| Formula | Symmetry | Case | Method | Remark | Result |
|---|---|---|---|---|---|
| CdNa$_{2}$Cl$_{4}$(010) surface | Pbam | Na-terminated, with Cl beneath, from the bulk band edges | r2SCAN | - | IP 7.57 eV |
| Ga$_{4}$Co$_{3}$(0001) surface | R$\bar{3}$m | Ga-terminated, with Co beneath | r2SCAN | - | E$_{surf}$ 1.48 J m⁻² |
| C$_{4}$H$_{4}$BrCsN$_{2}$O$_{3}$(111) surface | P2$_{1}$/c | H-terminated, with OHBr beneath, from the bulk band edges | r2SCAN+rVV10 | - | electron affinity χ 2.64 eV |
| Y3Pd2Si3 | Cmcm | (100) surface, ending in Y3Pd2Si3 over Y3Pd2Si3 | r2SCAN | - | outward relaxation of surface Pd atoms relative to the slab center -0.14 Å |
| Cs$_{2}$CoF$_{6}$ (caesium hexafluorocobaltate(IV)) | Fm$\bar{3}$m | (331)-oriented surface, terminated by 2 F, with Cs beneath | r2SCAN+U | - | occupied surface-state energy referenced to the valence band top 0.34 eV; isotropic part of the surface stress tensor (positive for tension) 0.1 N/m |
| Ti4Ge3Si | P21/m | neutral Si vacancy, Si-rich | r2SCAN | - | E$_{form}$ 2.40 eV |
| BiIn$_{6}$(11$\bar{2}$0) surface | R$\bar{3}$ | In-terminated, with In and In beneath | r2SCAN | - | workfunction 3.90 eV |
| 4H-carborundum | P6$_{3}$mc | complex formed by S incorporated on the C sublattice and B incorporated on the C sublattice (S$_\text{C}$–B$_\text{C}$) | HSE06 | - | E$_{b}$ (> 0 is attractive) for B$_\text{C}$ (q = -1) + S$_\text{C}$ (q = +2) ⇌ (B$_\text{C}$-S$_\text{C}$) (q = +1) 1.00 eV; E$_{b}$ (> 0 is attractive) for B$_\text{C}$ (q = -1) + S$_\text{C}$ (q = +1) ⇌ (B$_\text{C}$-S$_\text{C}$) (q = 0) 0.63 eV; E$_{b}$ (> 0 is attractive) for B$_\text{C}$ (q = -1) + S$_\text{C}$ (q = 0) ⇌ (B$_\text{C}$-S$_\text{C}$) (q = -1) 0.34 eV |
| B2 MgLa(111) surface | Pm$\bar{3}$m | La-terminated, with Mg beneath | r2SCAN | - | workfunction 2.40 eV |
| CdCu$_{2}$GeTeS$_{3}$ | Cm | N incorporated on the Te sublattice (N$_\text{Te}$) | DD-RSH-CAM | - | (0/−1) level relative to the valence band maximum 0.05 eV; (0/−1) level's depth below the conduction band minimum 1.47 eV |
| HfTa5C4 | C2/m | (001) surface, ending in half a plane of Ta over Ta and C | r2SCAN | - | E$_{surf}$ 3.11 J m⁻² |
| ZnHg$_{2}$Se$_{3}$ | Cc | Se monovacancy (V$_\text{Se}$), 4a position with (x, y, z) = (0.15, 0.09, 0.39) | HSE06 | further charges may be stable | (+2/+1) level relative to the valence band maximum 0.56 eV; (+2/+1) level's depth below the conduction band minimum 0.01 eV; (+1/0) level relative to the valence band maximum 0.57 eV; (+1/0) level's depth below the conduction band minimum 0.00 eV |
| MnTaS4 | P2/m | - | r2SCAN+rVV10 | - | exfoliation energy normalised by in-plane area 19.8 meV Å⁻²; exfoliation energy per atom 68 meV/atom; E$_{exf}$ (lower-energy stacking) 21.5 meV Å⁻²; monolayer DOS at E$_{F}$ 0.32 per eV per atom; monolayer work function 5.64 eV |
| Bi$_{2}$TeO$_{6}$(131) surface | Cmce | terminated by 2 O, with 3 O beneath, from the bulk band edges | r2SCAN | - | IP 6.92 eV |
| double perovskite TaCrCa$_{2}$O$_{6}$(10$\bar{1}$) surface | - | terminated by 2 O, with O beneath | r2SCAN+U | - | occupied surface-state energy referenced to the valence band top 0.44 eV; energy of the lowest unoccupied surface state below the CBM 0.49 eV; isotropic part of the surface stress tensor (positive for tension) 2.0 N/m |
| ScY$_{3}$O$_{6}$(110) surface | Cmc2$_{1}$ | O-terminated, with YO beneath | r2SCAN | - | energy of the lowest unoccupied surface state below the CBM 0.27 eV; isotropic part of the surface stress tensor (positive for tension) -0.4 N/m |
| zinc blende gallium monoarsenide | F$\bar{4}$3m | Ga monovacancy (V$_\text{Ga}$) | r2SCAN | v_Ga can rearrange into a lower defect | (−1/−2) level relative to the valence band maximum 0.35 eV; (−2/−3) level relative to the valence band maximum 0.54 eV |
| Ga$_{3}$Pd$_{4}$Mg$_{2}$(113) surface | C2/m | Ga3Pd4Mg2-terminated, with Ga3Pd4Mg2 beneath | r2SCAN | - | outward relaxation of surface Pd atoms relative to the slab center -0.17 Å |
| CrCu$_{2}$S$_{4}$(001) surface | P$\bar{4}$2m | terminated by 2 S, with Cu$_{2}$Cr beneath | r2SCAN+rVV10 | - | cleavage energy per unit area 21.6 meV Å⁻²; isotropic part of the surface stress tensor (positive for tension) 0.0 N/m |
| cuspidine (Ca$_{4}$Si$_{2}$O$_{7}$F$_{2}$) | - | F monovacancy (V$_\text{F}$), 4e (0.43, 0.51, 0.6) | DD-RSH-CAM | further charges may be stable | (+1/0) level relative to the valence band maximum 6.44 eV; (+1/0) level's depth below the conduction band minimum 2.48 eV; (0/−1) level relative to the valence band maximum 7.68 eV; (0/−1) level's depth below the conduction band minimum 1.24 eV |
| zircon-type hafnium(IV) silicate | - | interstitial As atom (As$_\text{i}$) | DD-RSH-CAM | - | (0/−1) level relative to the valence band maximum 5.47 eV; (0/−1) level's depth below the conduction band minimum 3.45 eV; (−1/−3) level relative to the valence band maximum 6.08 eV; (−1/−3) level's depth below the conduction band minimum 2.84 eV |
| MoDyO$_{4}$Cl | C2/m | Cl-on-O antisite defect (Cl$_\text{O}$), Wyckoff position 8j (0.2, 0.31, 0.15) | r2SCAN with HSE06 band edges | - | zero-phonon line for hole capture in charge state 0 2.41 eV; relaxation energy for hole capture in charge state 0 0.96 eV; mean phonon energy ħω for hole capture at q = 0 69 meV; HR factor S, lower limit (h⁺ capture, charge state 0) 13.9; crossing-point barrier for nonradiative multiphonon hole capture by the center in charge state 0 0.54 eV; luminescence peak if a centre of charge 0 captures a hole radiatively 1.45 eV |
| Y0.667Sc5.333WO12 | R-3 | random alloy | r2SCAN | - | enthalpy of formation -3.56 eV/atom |
| SnIn$_{2}$Se(110) surface | I$\bar{4}$2d | SnIn2Se-terminated, with SnIn2Se beneath | r2SCAN+rVV10 | - | outward relaxation of surface In atoms relative to the slab center -0.56 Å; outward relaxation of surface Sn atoms relative to the slab center 0.65 Å; outward relaxation of surface Se atoms relative to the slab center -0.10 Å |